crystal, case, method, remark, result
"the aqueous conversion of [Ru(C2H6O7P2)(H2O)4] (octahedral, singlet, ligand bound by 2 phosphoryl O, protonated at alcohol O and phosphoryl O ×2) to [Ru(C2H6O7P2)(H2O)5] (octahedral, singlet, ligand bound by 1 phosphoryl O, protonated at alcohol O and phosphoryl O ×2)", "balanced by liquid water; ligand, in any protonation state: 1-hydroxyethane-1,1-diphosphonate", LC-ωPBE-D3(BJ)/SMD//B3LYP-D4 with no outer waters, not checked against measurements, Gibbs energy change under standard-state conditions at 25 °C 6.3 kJ mol⁻¹
heavily V-doped Si3Ge (P-4m2) with 6.25% substitution on the Ge sublattice (7.5×10²⁰ cm⁻³), "non-SOC calculation, ordered alloy host at its undoped r2SCAN lattice constants, periodic neutral impurity array", TASK on r2SCAN geometries, not checked against measurements; the valence band edge is ill-defined, "minority-channel V d-level centroid in the conduction band, E − E_VBM 1.76 eV; bottom of the minority-spin V d level in the conduction band above the valence band edge 0.74 eV; top of the minority-spin-channel V d band inside the conduction band, referenced to the VBM 2.81 eV; occupancy of the minority-spin V d level in the conduction band 0.0 %; share on V of the minority-spin V d level in the conduction band 42 %"